DFT results

Task: estimate the DFT (r2SCAN) result for trigonal Rh-Sn-Bi compound Rh$_6$Sn$_5$Bi in P3, trigonal.
Answer: total magnetic moment per atom 0.00 μB per atom